{"compound": "Co", "space_group": "Fm-3m", "method": "PBEsol", "lattice parameter a [Å]": 3.463, "crystal density [g cm⁻³]": 9.429, "mean nearest-neighbour distance [Å]": 2.448, "minimum atomic pair distance r_min [Å]": 2.448, "expt.": "a = 3.544 Å (αCo (fcc)), density 8.8 g/cm³ (fcc, 298 K)"}
{"compound": "BN", "space_group": "P-6m2", "method": "r²SCAN+rVV10", "lattice parameter a [Å]": 2.502, "lattice constant c [Å]": 6.449, "expt.": "a = 2.504, c = 6.674 Å (α-BN, graphite type)"}